[ωB97M-V//r2SCAN+rVV10] N₂H₄ on clean β-Si₃N₄(0001), coverage 0.67 per nm², intact (remark: not checked against measurements; the surface is metastable, as it has a lower form): E_slab+ads − E_slab − E_ads,free = -3.01 eV
[optB88-vdW//rev-vdW-DF2] Co(Me-amd)2 adsorbed on Si-terminated CoSi2(111) precovered with 6.1 I per nm², 1.49 nm² cell, Me-amd: N,N'-dimethylacetamidinate (remark: the same calculation in rev-vdW-DF2 missed its lab check on clean surfaces; an adsorbed state may be short-lived; the search may have missed a lower arrangement of the layer): chemisorption or physisorption energy (negative if bound) = -1.43 eV